Calculated properties

Q: What does DFT-PBEsol give for Y3As2Bi in No. 164?
A: The C33 is 114.2 GPa, the C44 is 62.33 GPa, the Poisson's ratio (Voigt–Reuss–Hill average) is 0.261, the v_L (polycrystal) is 4.417 km/s, the polycrystalline shear wave velocity is 2.512 km/s and the θ_D from elastic constants is 281.5 K.

Q: What does DFT-r2SCAN give for InCa2SbO6 in No. 12?
A: The lowest Γ-point phonon frequency excluding acoustic modes (imaginary reported as negative) is 59.42 cm^-1.

Task: estimate the SOGGA result for Ti4ZnInC2 in P-6m2.
Answer: theoretical band gap E_g 0.00 eV

Q: What does evGW0@r²SCAN give for CdZn2BeS4 in No. 111 (in the unit cell of BeZn2CdSe4)?
A: The theoretical minimum direct band gap is 3.040 eV.

Q: What does DFT-PBEsol give for MgZn3S4 in C2/m?
A: The lowest Γ-point phonon frequency excluding acoustic modes (imaginary reported as negative) is -29.25 cm^-1.

Q: What does DFT-r2SCAN give for ZnMg6O7 in No. 166 (under 2 GPa pressure)?
A: The average κ_L at 300 K is 19.46 W/m-K, the lattice thermal conductivity perpendicular to the c axis at 300 K is 23.24 W/m-K, the lattice thermal conductivity in the c direction at 300 K is 11.92 W/m-K and the average κ_L at 300 K (isotopically pure) is 20.83 W/m-K.

Task: estimate the vdW-DF result for Al2CO (aluminum monoxycarbide) in No. 166.
Answer: C13 62.46 GPa, C33 373.2 GPa, C44 100.1 GPa, Poisson's ratio (Voigt–Reuss–Hill average) 0.221, v_L (polycrystal) 10.02 km/s and polycrystalline shear wave velocity 5.997 km/s

Task: estimate the GW (G₀W₀@r²SCAN) result for SrLi2Te2 in No. 164.
Answer: theoretical minimum direct band gap 4.516 eV

Q: What does DFT-r2SCAN give for Hg5S4Te in No. 156 (remark: without LO-TO splitting)?
A: The ω_max(Γ) is 277 cm^-1.

Task: estimate the DFT-r2SCAN result for Li2GeF6 (lithium hexafluorogermanate) in No. 162 (in the unit cell of Li2SnF6).
Answer: mean electronic dielectric constant ε_∞ 2.055, isotropically averaged refractive index n(λ → ∞) 1.434 and n_e − n_o 0.008

Task: estimate the DFT (LDA) result for WSSe in No. 187.
Answer: volume per atom 18.4 Å^3/atom

Task: estimate the r²SCAN+rVV10+SOC result for Pt2ZrS2Te4 in No. 156.
Answer: E_form -0.59 eV per atom